A sheet of CrCl3 (C2/m) (2 layers) was studied in DFT-LDA, where its ionization potential equals 6.60 eV.

Within r2SCAN meta-GGA, the (001) surface of monoclinic HfVO4 (P21/c, no. 14) (5.1 Å film) is found to have a largest on-site spin moment of 0.688 Bohr magnetons.

monoclinic ordered NbWS3Te0.5Se0.5 (Pm, no. 6) was studied in SCAN (remark: doubtful: it includes the strain energy of another functional's geometry), where its ΔEf equals -0.88 eV/atom.

Within r2SCAN meta-GGA, V_{Al}[0] (site 3 of 6) in orthorhombic ordered Ta0.5Nb0.5MoAl6 (Pmmm, no. 47) (32-atom cell) is found to have an average outward displacement of the defect's nearest neighbors of -0.053 Å and a largest atomic shift in the host crystal of 0.138 Å.

Within SevenNet-l3i5 (machine-learned potential), tetragonal Zr2PtZn (P4mm, no. 99) is found to have a ΔEf of -0.56 eV/atom.

Within DFT-LDA, the (100) surface of monoclinic Li3Ga2AlO6 (C2/m, no. 12) (4.3 Å film) is found to have a γ_surf of 1.84 J/m^2.

As_{P}[0] (site 3 of 4) in monoclinic ordered GaP0.8As0.2 (Cm, no. 8) (30-atom cell, from the pure elements) was studied in PET-MAD-S 1.6 (machine-learned potential), where its ΔEf equals 0.20 eV.

Within DFT (PBEsol), a film, in (110) orientation, of ordered Sc0.5In0.5N (about 9 Å thick ({100} on the underlying cubic axes), with Al for the outermost Sc) is found to have an electron affinity χ of 4.17 eV.